DFT results

Stillinger-Weber (force field) run on Cd6S3Se2Te [P3m1] finished: arithmetic mean of the Voigt and Reuss shear moduli = 32.18 GPa, VRH-averaged elastic modulus E = 80.74 GPa, c11 = 98.36 GPa, c12 = 34.09 GPa, c13 = 30.77 GPa, c33 = 105.5 GPa
DFT (PBE) run on SiGe [Pmma] finished: arithmetic mean of the Voigt and Reuss shear moduli = 55.22 GPa, VRH-averaged elastic modulus E = 132.9 GPa
PET-OMat-S (machine-learned potential) run on calcium disilicide [P4_332], lattice fixed to that of SrSi2 finished: arithmetic mean of the Voigt and Reuss shear moduli = 14.66 GPa, VRH-averaged elastic modulus E = 39.47 GPa, c11 = 52.61 GPa, c12 = 37.85 GPa, c44 = 23.14 GPa, Poisson's ratio (Voigt–Reuss–Hill average) = 0.346
DFT (PBE) run on AuGaAsCl [I212121] finished: arithmetic mean of the Voigt and Reuss shear moduli = 13.57 GPa, VRH-averaged elastic modulus E = 35.33 GPa, Poisson's ratio (Voigt–Reuss–Hill average) = 0.301, longitudinal wave speed c_L in a polycrystal = 2.919 km/s, polycrystalline transverse sound velocity = 1.556 km/s
PET-MAD-S 1.6 (machine-learned potential) run on KSnPBr2 [P-6m2] finished: arithmetic mean of the Voigt and Reuss shear moduli = 13.99 GPa, VRH-averaged elastic modulus E = 36.09 GPa, c11 = 45.82 GPa, c12 = 26.27 GPa, c13 = 11.51 GPa, c33 = 67.83 GPa
rev-vdW-DF2 run on Pb2TeS [P4/mmm] finished: arithmetic mean of the Voigt and Reuss shear moduli = 26.02 GPa, VRH-averaged elastic modulus E = 65.07 GPa, c11 = 77.69 GPa, c12 = 44.56 GPa, c13 = 8.35 GPa, c33 = 113.2 GPa
PET-OMAD-S (machine-learned potential) run on Ge3Si7 [R3m] finished: arithmetic mean of the Voigt and Reuss shear moduli = 46.72 GPa, VRH-averaged elastic modulus E = 117.5 GPa, c11 = 150.4 GPa, c12 = 50.79 GPa, c13 = 41.71 GPa, c33 = 157.9 GPa
PET-OMat-S (machine-learned potential) run on CSi5 [P3m1] finished: arithmetic mean of the Voigt and Reuss shear moduli = 61.14 GPa, VRH-averaged elastic modulus E = 152.1 GPa, c11 = 165.5 GPa, c12 = 49.71 GPa, c13 = 57.24 GPa, c33 = 246.9 GPa
MACE-MPA-0 (machine-learned potential) run on IrO2 [Pa-3] finished: arithmetic mean of the Voigt and Reuss shear moduli = 120.1 GPa, VRH-averaged elastic modulus E = 312.6 GPa, E − E_rutile = 82.02 meV per atom, Poisson's ratio (Voigt–Reuss–Hill average) = 0.301, longitudinal wave speed c_L in a polycrystal = 5.885 km/s, polycrystalline transverse sound velocity = 3.139 km/s
vdW-DF-C09 run on titanium disulphide [P-3m1], lattice fixed to that of SnS2 finished: arithmetic mean of the Voigt and Reuss shear moduli = 16.60 GPa, VRH-averaged elastic modulus E = 32.41 GPa, c11 = 76.44 GPa, c12 = 1.48 GPa, c13 = -4.14 GPa, c33 = 6.55 GPa
PET-OMat-S (machine-learned potential) run on PbZnSSe [R3m] finished: arithmetic mean of the Voigt and Reuss shear moduli = 13.97 GPa, VRH-averaged elastic modulus E = 37.48 GPa, c11 = 63.85 GPa, c12 = 31.13 GPa, c13 = 23.20 GPa, c33 = 72.28 GPa
MACE-MPA-0 (machine-learned potential) run on BaCd3Te4 [Pm-3m] finished: arithmetic mean of the Voigt and Reuss shear moduli = 15.39 GPa, VRH-averaged elastic modulus E = 40.26 GPa, c11 = 69.23 GPa, c12 = 17.77 GPa, c44 = 10.77 GPa
PET-OMat-S (machine-learned potential) run on Mg4SnSe4Te [R3m] finished: arithmetic mean of the Voigt and Reuss shear moduli = 33.07 GPa, VRH-averaged elastic modulus E = 82.30 GPa, c11 = 95.25 GPa, c12 = 32.22 GPa, c13 = 32.41 GPa, c33 = 98.25 GPa
MACE-MPA-0 (machine-learned potential) run on Mg2GaIn3O8 [R-3m] finished: arithmetic mean of the Voigt and Reuss shear moduli = 58.20 GPa, VRH-averaged elastic modulus E = 152.1 GPa, c11 = 217.3 GPa, c12 = 93.68 GPa, c13 = 80.68 GPa, c33 = 237.7 GPa
DFT-LDA run on Mg3ZnO4 [R-3m] finished: arithmetic mean of the Voigt and Reuss shear moduli = 112.2 GPa, VRH-averaged elastic modulus E = 280.1 GPa, c11 = 352.7 GPa, c12 = 105.8 GPa, c13 = 96.45 GPa
MACE-MPA-0 (machine-learned potential) run on MoCrC2 [P-3m1] finished: arithmetic mean of the Voigt and Reuss shear moduli = 195.0 GPa, VRH-averaged elastic modulus E = 503.4 GPa, c11 = 626.9 GPa, c12 = 276.7 GPa, c13 = 267.1 GPa, c33 = 739.9 GPa